{"formula": "Sr:ZrO₂ in the antipolar Pbca phase, 3.12 cation% Sr, with compensating V_O on 1.56% of O sites", "case": "unstressed, disorder represented by a single Zr₃₁SrO₆₃ quasirandom cell", "xc": "r2SCAN+rVV10", "remark": "not checked against measurements", "computed band gap E_g (counting any defect levels) [eV]": 4.25}
{"formula": "EtCpH adsorbed on Ru(10-11)", "case": "EtCpH: 1-ethylcyclopentadiene", "xc": "RPBE//rev-vdW-DF2", "remark": "the same calculation in rev-vdW-DF2 missed its lab check on binding energies", "ΔG of adsorption at 200 °C and a pressure of 10 Pa, harmonic adsorbate model [eV]": 0.60, "ΔG of adsorption at 300 °C and a pressure of 10 Pa, harmonic adsorbate model [eV]": 0.91, "ΔG of adsorption at 400 °C and a pressure of 10 Pa, harmonic adsorbate model [eV]": 1.21}
{"formula": "gaseous TaO(NH2)3", "xc": "PBE0-D3(BJ)", "remark": "a structure keeps a stray imaginary mode", "molecular dipole moment [D]": 3.93, "HOMO level [eV]": -6.94, "computed HOMO–LUMO gap [eV]": 6.31, "ZPE [kJ/mol]": 204.8, "S⦵(298 K) [J/(mol K)]": 373, "ω of the strongest IR band (harmonic) [cm^-1]": 437}
{"formula": "SiCl₂(CH₃)₂ adsorbed on the Ni (111) facet", "xc": "rev-vdW-DF2", "remark": "this method missed its lab check", "E_ads (negative if bound) [eV]": -0.54, "formation energy relative to CH₄(g), SiH₄(g), HCl(g) and H₂(g) [eV]": -1.97}
{"formula": "wz-Al₀.₆₇Sc₀.₃₃N with a cation-site La concentration of 4.17%", "case": "unstressed, disorder represented by a single Al₃₀Sc₁₆La₂N₄₈ quasirandom cell", "xc": "r²SCAN", "remark": "the same calculation in r2SCAN+rVV10 missed its lab check", "kt² [%]": 17.5}
{"formula": "gas-phase ion-pair formation e⁻ + WF5(OtBu) → WF4(OtBu)⁺ (as loosely held pieces) + F⁻ + e⁻", "xc": "B2GP-PLYP-D3(BJ)//ωB97X-D3(BJ)", "remark": "not checked against measurements", "E_th (thermochemical, 0 K) [eV]": 8.60}
{"formula": "otherwise hydrogen-terminated Si(111) surface", "case": "band of the symmetric Si-Cl stretch of Cl bonded to Si (mixed with the Si-Si stretch of SiH bonded to two Cl and Si; one mode per cell) at the reacting site after the step SiH2Cl2(g) → SiHCl2* + H* (at two neighbouring top atoms (bare Si and bare Si)), simulation cell of 1.2 nm²", "xc": "r2SCAN+rVV10", "remark": "the product may have lower forms", "mean length of the bonds involved in the stretch [angstrom]": 2.054, "longitudinal Cartesian force constant between the bonded atoms [eV/Å²]": 14.5, "relative contribution of the named vibration to the band [%]": 56}
{"formula": "RhTe", "sg": "P6₃/mmc", "xc": "r2SCAN with spin–orbit coupling + Boltzmann transport", "remark": "the same calculation in r2SCAN missed its lab check", "ρ_ph along the a axis at 295 K [μΩ-cm]": 29.4, "electron-phonon resistivity at 295 K along [001] [μΩ-cm]": 24.9, "direction-averaged phonon-limited resistivity at 295 K [μΩ-cm]": 27.8}
{"formula": "EtOH adsorbed on β-Si3N4(0001) with 6.0 F and 6.0 NH per nm²", "case": "associative (non-dissociative) adsorption at 0.67 nm⁻²", "xc": "RPA+rSE@PBEsol//r2SCAN+rVV10", "remark": "not checked against measurements", "adsorption energy E_ads (negative = exothermic) [eV]": -0.55}
{"formula": "gas-phase silylation reaction PtCl₂(CO)₂ + SiH₂Cl₂ → Pt(SiHCl₂)Cl(CO)₂ + HCl", "xc": "ωB97M-V//ωB97X-D3(BJ)", "Eckart tunneling correction factor for the highest transition state at 100 °C": 1, "Eckart tunneling correction factor for the highest transition state at 200 °C": 1, "Eckart tunneling correction factor for the highest transition state at 300 °C": 1, "Eckart tunneling correction factor for the highest transition state at 400 °C": 1}
{"formula": "fluorinated wurtzite ZnO(10-10), with 11.9 F per nm²", "case": "ligand transfer F* + Zn(CH3)2 → CH3* + ZnF(CH3), which hands CH3 to a top Zn atom (originally bonded to 4 F and 1 O), 1.34 nm² cell", "xc": "transition-state theory on r2SCAN+rVV10", "remark": "this method missed its lab check on barriers; other bonds change too; the products lie above the transition state; the surface is metastable, as it has a lower form", "log10 r (r in s⁻¹ per free site) from the gas phase at 1 Torr, 350 °C": 4.6, "log10 of the first-order rate constant in s⁻¹ for barrier crossing from an intermediate at 150 °C": 7.3, "log10 of the first-order rate constant in s⁻¹ for barrier crossing from an intermediate at 250 °C": 8.3, "log10 of the first-order rate constant in s⁻¹ for barrier crossing from an intermediate at 350 °C": 9.0}
{"formula": "zirconium-doped wurtzite Al₀.₇₅Sc₀.₂₅N (18.8% of the cation sites) with 6.25% compensating cation vacancies", "case": "zero stress, single Al₂₄Sc₁₂Zr₉N₄₈ SQS, monodomain state", "xc": "r2SCAN+rVV10", "remark": "not checked against measurements", "piezoelectric constant e33 [C/m2]": 3.55, "piezoelectric constant e31 [C/m2]": -0.78, "piezoelectric constant e15 [C/m2]": -0.08, "effective piezoelectric stress coefficient e31,f of a clamped film [C/m2]": -3.48}
{"formula": "o-phase Hf₀.₅Zr₀.₅O₂(100) on an amorphous SiO₂ layer", "case": "Si atom (bonded to 4 O at 1.60 to 1.68 Å; 2.3 Å from the defect's centre; 2.9 Å into the amorphous SiO2 from the interface) at an O vacancy (charge +2; 4.6 Å into the amorphous SiO2 from the interface) in a stack", "xc": "HSE06 ΔSCF", "remark": "atoms' shifts narrowly missed their lab check; one small model of the interface; the alloy is an ordered stand-in; atoms move off their sites; the frozen core made Si's shifts 12% too large in test molecules", "Si 2p core-level shift with respect to the mean binding energy in the interior of a-SiO₂ without the defect [eV]": 0.61}
{"formula": "amorphous In-Ga-Zn oxide (In:Ga:Zn = 2:2:1)", "case": "Zn atom (bonded to 3 O; 2.95 Å from the defect) at interstitial H (charge -1; as a hydroxyl; nearest metals Ga at 2.4 Å, Zn at 2.4 Å, Ga at 2.6 Å, In at 2.8 Å and Zn at 2.9 Å)", "xc": "LAK on r2SCAN geometries", "remark": "such values missed their lab check; a learned potential made the glass; it may ionize in a larger cell; metals trap two of the electrons, and in HSE06 such forms are almost never as stable as charge +1", "nuclear quadrupole coupling constant C_Q of ⁶⁷Zn [MHz]": 47.9}
{"formula": "antipolar o-ZrO₂ (100) film (Pbca, freestanding, 6 cation layers thick)", "case": "Miller indices referred to a 10.1 × 5.3 × 5.1 Å cell, under +3% biaxial strain, clean surfaces", "xc": "r2SCAN+rVV10", "remark": "not checked against measurements; it may have no barrier to the lower form; only metastable", "tensile (+) or compressive (−) surface stress along the cell's 5.24 Å axis [N/m]": -2.76, "surface stress perpendicular to the 5.24 Å cell edge (tensile positive) [N/m]": -0.52, "surface shear stress magnitude along the 5.24 Å cell vector [N/m]": 0.00}
{"formula": "fluorine substituting for oxygen in amorphous InGaZnO₄", "case": "O site originally coordinated by Zn (1.96 Å) and two In (2.03, 2.08 Å), E_F at the CBM, referenced to ½F₂ and ½O₂", "xc": "r²SCAN", "remark": "a learned potential made the glass; not checked against measurements; one site in one model; the ion has left its site, so it's more like an interstitial near a neutral vacancy; includes a lasting rearrangement of the glass", "charged-state formation energy (q = -1) [eV]": -0.43}